At the r2SCAN meta-GGA level, an interstitial fluorine atom (F_{i}) in eta-Ta2N3 shows a ΔM_tot of the cell on adding one F atom of 0.00 μ_B.